Q: What does PBEsol ΔSCF on r²SCAN+rVV10 geometries give for a surface Si atom (bonded to H and 2 Si, and to Al of the adsorbate; 0.2 Å above the adsorbate-free surface's top heavy atom) beside reacted AlHMe2 (inserted into a surface Si-Si bond) on Si(100)-(2×1) with the dangling bond of every dimer atom saturated by one H (coverage 0.85 × 10¹⁴ cm⁻²) (remark: its lab check passed, but had no case like this; other products may be lower)?
A: The Si 2p3/2 BE (vs. E$_{vac}$ of the adsorbate-free surface, one-point calibration to experiment) is 103.75 eV and the silicon 2p3/2 core-electron binding energy shift (ΔCEBE) from the same level in the substrate is -0.24 eV.